Calculated properties

HSE run on SnSiGe2 in P3m1, +2% biaxial strain in the (0001) plane finished: density of states within about 0.2 eV of the Fermi level = 0.021 states/eV per atom
AM05 run on zirconium tungsten cobalt silicide (ZrWCoSi2) in I-4m2, tetragonal, (110) in-plane biaxial strain of +3% finished: density of states within about 0.2 eV of the Fermi level = 0.905 states/eV per atom, spin polarisation near the Fermi level = -31.36 %, largest spin moment on one atom = 0.940 μB, energy relative to the unstrained cell = 28.30 meV/atom, mean in-plane stress, positive in tension = 9.873 GPa
LDA (VWN) run on TiSn2Se4Te2 in C2/m, monoclinic finished: density of states within about 0.2 eV of the Fermi level = 0.383 states/eV per atom
HSE run on In2Zn2RhPdTi2 in P-4m2, tetragonal finished: density of states within about 0.2 eV of the Fermi level = 0.244 states/eV per atom
r²SCAN run on vanadium tetraphosphide in C2/c, monoclinic, -2.4% biaxial strain in (100), no Poisson relaxation finished: density of states within about 0.2 eV of the Fermi level = 0.417 states/eV per atom, energy relative to the unstrained cell = 16.36 meV/atom, mean in-plane stress, positive in tension = -7.362 GPa
DFT-LDA run on D022 Pd3Ta, uniaxial strain ∥ [100]: +3.6% finished: density of states within about 0.2 eV of the Fermi level = 0.369 states/eV per atom, mean Fermi velocity = 5.280 10⁵ m/s, energy relative to the unstrained cell = 10.77 meV/atom, uniaxial stress, positive in tension = 6.626 GPa
DFT-LDA run on Mo5Pt3 intermetallic in Cmmm, orthorhombic finished: density of states within about 0.2 eV of the Fermi level = 0.751 states/eV per atom
r²SCAN run on niobium gold aluminum carbide (Nb4AuAlC2) in P-6m2, hexagonal finished: density of states within about 0.2 eV of the Fermi level = 0.364 states/eV per atom
OFR2 run on V5Mo intermetallic in P-3m1, trigonal, +2.4% biaxial strain in (0001), no Poisson relaxation finished: density of states within about 0.2 eV of the Fermi level = 1.508 states/eV per atom, energy relative to the unstrained cell = 19.64 meV/atom, mean in-plane stress, positive in tension = 9.394 GPa
SCAN+rVV10 run on manganese copper selenide (MnCuSe2) in P-4m2, tetragonal finished: density of states within about 0.2 eV of the Fermi level = 0.387 states/eV per atom, mean Fermi velocity = 4.035 10⁵ m/s, spin polarisation near the Fermi level = 100 %, largest spin moment on one atom = 3.983 μB
r²SCAN run on Ga4In2AuAgLa2 in C2, monoclinic, (001) in-plane biaxial strain of +0.8% finished: density of states within about 0.2 eV of the Fermi level = 0.284 states/eV per atom, energy relative to the unstrained cell = 1.435 meV/atom, mean in-plane stress, positive in tension = 1.139 GPa
HSE run on ScCu2Ga intermetallic in P4/mmm, tetragonal finished: density of states within about 0.2 eV of the Fermi level = 0.321 states/eV per atom, mean Fermi velocity = 6.425 10⁵ m/s, shear modulus (Hill average) = 23.42 GPa, Young's modulus (Hill average) = 64.76 GPa, elastic constant C11 = 117.8 GPa, elastic constant C12 = 65.26 GPa
GGA-PBEsol run on Cu3AsSe4 in I-42m, -0.8% uniaxial strain along [001] finished: density of states within about 0.2 eV of the Fermi level = 0.331 states/eV per atom, energy relative to the unstrained cell = 0.184 meV/atom, uniaxial stress, positive in tension = -0.333 GPa
GGA-PBEsol run on Pd2B in Pnnm, +1% uniaxial strain along [001] finished: density of states within about 0.2 eV of the Fermi level = 0.271 states/eV per atom, energy relative to the unstrained cell = 0.606 meV/atom, uniaxial stress, positive in tension = 1.553 GPa
WC run on BaSr2Mg intermetallic in P4mm, tetragonal finished: density of states within about 0.2 eV of the Fermi level = 1.118 states/eV per atom, mean Fermi velocity = 2.567 10⁵ m/s
r²SCAN+SOC run on Cr3Si-type PtTi3 finished: density of states within about 0.2 eV of the Fermi level = 1.178 states/eV per atom